Computed values

- IrO12Rb2Te3 (C2/m): DFT-r2SCAN m_e* 1.50 m0
- NpRh2Ge2 (I4/mmm): DFT-r2SCAN plasma frequency ω_p 3.72 eV, RMS Fermi velocity 4.66 ×10⁵ m/s, bulk resistivity × electron mean free path 17.8 ×10⁻¹⁶ Ω m², ω_p,min 3.05 eV, Drude plasma energy (maximum over directions) 4.78 eV, resistivity scaling figure of merit ρλ for the best axis 11.4 ×10⁻¹⁶ Ω m²